With HSE06 + SOC, we obtain for CB electrons in triclinic TeO₂ (tellurium dioxide) [P1̄] a thermopower S with 1e+18 carriers/cm³ at 900 K of -723 μV/K, a thermopower S with 1e+19 carriers/cm³ at 900 K of -525 μV/K, a thermopower S with 1e+20 carriers/cm³ at 900 K of -329 μV/K and a thermopower S with 1e+21 carriers/cm³ at 900 K of -146 μV/K. With HSE06 + SOC, we obtain for CB electrons in triclinic SrZn(OH)₄·H₂O [P1̄] a thermopower S with 1e+18 carriers/cm³ at 900 K of -539 μV/K, a thermopower S with 1e+19 carriers/cm³ at 900 K of -342 μV/K and a thermopower S with 1e+20 carriers/cm³ at 900 K of -159 μV/K. With HSE06 + SOC, we obtain for hole transport in monoclinic Sr₂LaTaO₆ [P2₁/c] (remark: The holes are so heavy that they may hop rather than move in bands, which the calculation assumes) a thermopower S with 1e+18 carriers/cm³ at 900 K of 853 μV/K, a thermopower S with 1e+19 carriers/cm³ at 900 K of 655 μV/K, a thermopower S with 1e+20 carriers/cm³ at 900 K of 456 μV/K and a thermopower S with 1e+21 carriers/cm³ at 900 K of 257 μV/K. Calculations on CB electrons in chalcopyrite zinc tin phosphide [I4̄2d] with HSE06 + SOC yield a thermopower S with 1e+18 carriers/cm³ at 900 K of -589 μV/K, a thermopower S with 1e+19 carriers/cm³ at 900 K of -405 μV/K, a thermopower S with 1e+20 carriers/cm³ at 900 K of -263 μV/K and a thermopower S with 1e+21 carriers/cm³ at 900 K of -134 μV/K. Calculations on CB electrons in tetragonal NdTeCl [P4/nmm] with r²SCAN + SOC (remark: The undoped crystal's own electrons and holes change the coefficient by 10 μV/K or more up to 10¹⁸ per cm³ at 600 K and up to 10¹⁹ at 900 K, and the second set's often at heavier doping and lower temperature too. Those values hang on the gap, and on giving electrons and holes the same relaxation time. r2SCAN usually makes a gap too narrow. In the DFT code and without spin-orbit coupling, HSE06 gives these bands a gap of 1.00 eV) yield a thermopower S with 1e+18 carriers/cm³ at 900 K of -101 μV/K, a thermopower S with 1e+19 carriers/cm³ at 900 K of -274 μV/K and a thermopower S with 1e+20 carriers/cm³ at 900 K of -146 μV/K. Calculations on CB electrons in orthorhombic PdO₂ (palladium dioxide) [Pnnm] with HSE06 + SOC yield a thermopower S with 1e+18 carriers/cm³ at 900 K of -794 μV/K, a thermopower S with 1e+19 carriers/cm³ at 900 K of -605 μV/K, a thermopower S with 1e+20 carriers/cm³ at 900 K of -408 μV/K and a thermopower S with 1e+21 carriers/cm³ at 900 K of -217 μV/K. Calculations on hole transport in orthorhombic BaCuScTeSe₂ [Cmcm] with HSE06 + SOC yield a thermopower S with 1e+18 carriers/cm³ at 900 K of 531 μV/K, a thermopower S with 1e+19 carriers/cm³ at 900 K of 368 μV/K, a thermopower S with 1e+20 carriers/cm³ at 900 K of 186 μV/K and a thermopower S with 1e+21 carriers/cm³ at 900 K of 67 μV/K. Calculations on hole transport in rhombohedral MgCN₂ (magnesium cyanamide) [R3̄m] with r²SCAN + SOC yield a thermopower S with 1e+18 carriers/cm³ at 900 K of 792 μV/K, a thermopower S with 1e+19 carriers/cm³ at 900 K of 594 μV/K, a thermopower S with 1e+20 carriers/cm³ at 900 K of 397 μV/K and a thermopower S with 1e+21 carriers/cm³ at 900 K of 208 μV/K. With r²SCAN + SOC, we obtain for CB electrons in triclinic Ga₇AlO₁₂ [P1̄] a thermopower S with 1e+18 carriers/cm³ at 900 K of -476 μV/K, a thermopower S with 1e+19 carriers/cm³ at 900 K of -281 μV/K and a thermopower S with 1e+20 carriers/cm³ at 900 K of -113 μV/K. Calculations on hole transport in tetragonal potassium azide [I4/mcm] with HSE06 + SOC yield a thermopower S with 1e+18 carriers/cm³ at 900 K of 772 μV/K, a thermopower S with 1e+19 carriers/cm³ at 900 K of 574 μV/K, a thermopower S with 1e+20 carriers/cm³ at 900 K of 377 μV/K and a thermopower S with 1e+21 carriers/cm³ at 900 K of 190 μV/K. With HSE06 + SOC, we obtain for CB electrons in monoclinic lithium metavanadate [C2/c] (remark: The electrons are so heavy that they may hop rather than move in bands, which the calculation assumes) a thermopower S with 1e+18 carriers/cm³ at 900 K of -850 μV/K, a thermopower S with 1e+19 carriers/cm³ at 900 K of -651 μV/K, a thermopower S with 1e+20 carriers/cm³ at 900 K of -453 μV/K and a thermopower S with 1e+21 carriers/cm³ at 900 K of -258 μV/K. Calculations on hole transport in monoclinic PtGeSeS₂ [C2/m] with HSE06 + SOC yield a thermopower S with 1e+18 carriers/cm³ at 900 K of 627 μV/K, a thermopower S with 1e+19 carriers/cm³ at 900 K of 429 μV/K, a thermopower S with 1e+20 carriers/cm³ at 900 K of 238 μV/K and a thermopower S with 1e+21 carriers/cm³ at 900 K of 91 μV/K. With r²SCAN + SOC, we obtain for holes in Ba4Zr3O10 [I4/mmm] a thermopower S with 1e+18 carriers/cm³ at 900 K of 852 μV/K, a thermopower S with 1e+19 carriers/cm³ at 900 K of 653 μV/K, a thermopower S with 1e+20 carriers/cm³ at 900 K of 455 μV/K and a thermopower S with 1e+21 carriers/cm³ at 900 K of 258 μV/K. With r²SCAN + SOC, we obtain for hole transport in trigonal magnesium bismuthide (remark: The undoped crystal's own electrons and holes change the coefficient by 10 μV/K or more up to 10²⁰ per cm³ at 300 K, up to 10²⁰ at 600 K and up to 10²⁰ at 900 K, and the second set's often at heavier doping and lower temperature too. Those values, of which some even have their sign reversed, hang on the overlap, and on giving electrons and holes the same relaxation time. r2SCAN can close a real gap. HSE06 gives these bands no gap) a thermopower S with 1e+18 carriers/cm³ at 900 K of -90 μV/K, a thermopower S with 1e+19 carriers/cm³ at 900 K of -88 μV/K, a thermopower S with 1e+20 carriers/cm³ at 900 K of -56 μV/K and a thermopower S with 1e+21 carriers/cm³ at 900 K of 66 μV/K. With HSE06 + SOC, we obtain for electrons in TiRuRhGa [F-43m] a thermopower S with 1e+18 carriers/cm³ at 900 K of 17 μV/K, a thermopower S with 1e+19 carriers/cm³ at 900 K of 6 μV/K, a thermopower S with 1e+20 carriers/cm³ at 900 K of -97 μV/K and a thermopower S with 1e+21 carriers/cm³ at 900 K of -143 μV/K. Calculations on electrons in BaSr2(AsO4)2 [R-3m] with HSE06 + SOC yield a thermopower S with 1e+18 carriers/cm³ at 900 K of -521 μV/K, a thermopower S with 1e+19 carriers/cm³ at 900 K of -324 μV/K and a thermopower S with 1e+20 carriers/cm³ at 900 K of -145 μV/K. With r²SCAN + SOC, we obtain for hole transport in monoclinic Bi₄Ti₃O₁₂ (bismuth titanate) [Cc] (remark: The holes are so heavy that they may hop rather than move in bands, which the calculation assumes) a thermopower S with 1e+18 carriers/cm³ at 900 K of 798 μV/K, a thermopower S with 1e+19 carriers/cm³ at 900 K of 599 μV/K, a thermopower S with 1e+20 carriers/cm³ at 900 K of 401 μV/K and a thermopower S with 1e+21 carriers/cm³ at 900 K of 202 μV/K. With r²SCAN + SOC, we obtain for hole transport in orthorhombic WMoS₄ [Amm2] (remark: The undoped crystal's own electrons and holes change the coefficient by 10 μV/K or more up to 10¹⁸ per cm³ at 900 K, and the second set's often at heavier doping and lower temperature too. Those values hang on the gap, and on giving electrons and holes the same relaxation time. r2SCAN usually makes a gap too narrow. HSE06 gives these bands a gap of 1.49 eV) a thermopower S with 1e+18 carriers/cm³ at 900 K of 554 μV/K, a thermopower S with 1e+19 carriers/cm³ at 900 K of 406 μV/K, a thermopower S with 1e+20 carriers/cm³ at 900 K of 217 μV/K and a thermopower S with 1e+21 carriers/cm³ at 900 K of 84 μV/K. Calculations on CB electrons in triclinic Sr₃P₄O₁₃ (strontium tetraphosphate) [P1̄] with r²SCAN + SOC yield a thermopower S with 1e+18 carriers/cm³ at 900 K of -546 μV/K, a thermopower S with 1e+19 carriers/cm³ at 900 K of -349 μV/K and a thermopower S with 1e+20 carriers/cm³ at 900 K of -165 μV/K. With HSE06 + SOC, we obtain for CB electrons in tetragonal HgCdTe₂ [I4̄2d] a thermopower S with 1e+18 carriers/cm³ at 900 K of -236 μV/K and a thermopower S with 1e+19 carriers/cm³ at 900 K of -123 μV/K. Calculations on CB electrons in cubic Ca₆SnO₈ [Fm3̄m] with r²SCAN + SOC yield a thermopower S with 1e+18 carriers/cm³ at 900 K of -526 μV/K, a thermopower S with 1e+19 carriers/cm³ at 900 K of -329 μV/K and a thermopower S with 1e+20 carriers/cm³ at 900 K of -149 μV/K. With HSE06 hybrid DFT, we obtain for hole transport in cubic DyAuPb [F4̄3m] a thermopower S with 1e+18 carriers/cm³ at 900 K of -19 μV/K, a thermopower S with 1e+19 carriers/cm³ at 900 K of -7 μV/K, a thermopower S with 1e+20 carriers/cm³ at 900 K of 94 μV/K and a thermopower S with 1e+21 carriers/cm³ at 900 K of 71 μV/K. Calculations on hole transport in triclinic Sr₄PdTi₃O₁₂ [P1̄] with r²SCAN + SOC (remark: The undoped crystal's own electrons and holes change the coefficient by 10 μV/K or more up to 10¹⁹ per cm³ at 900 K, and the second set's often at heavier doping and lower temperature too. Those values hang on the gap, and on giving electrons and holes the same relaxation time. r2SCAN usually makes a gap too narrow. HSE06 gives these bands a gap of 2.25 eV) yield a thermopower S with 1e+18 carriers/cm³ at 900 K of 135 μV/K, a thermopower S with 1e+19 carriers/cm³ at 900 K of 638 μV/K, a thermopower S with 1e+20 carriers/cm³ at 900 K of 454 μV/K and a thermopower S with 1e+21 carriers/cm³ at 900 K of 257 μV/K. Calculations on CB electrons in orthorhombic Ba₂SiN₂ [Cmce] with r²SCAN + SOC (remark: The undoped crystal's own electrons and holes change the coefficient by 10 μV/K or more up to 10²⁰ per cm³ at 300 K, up to 10²⁰ at 600 K and up to 10²¹ at 900 K, and the second set's often at heavier doping and lower temperature too. Those values hang on the overlap, and on giving electrons and holes the same relaxation time. r2SCAN can close a real gap) yield a thermopower S with 1e+18 carriers/cm³ at 900 K of -9 μV/K, a thermopower S with 1e+19 carriers/cm³ at 900 K of -11 μV/K, a thermopower S with 1e+20 carriers/cm³ at 900 K of -24 μV/K and a thermopower S with 1e+21 carriers/cm³ at 900 K of -60 μV/K.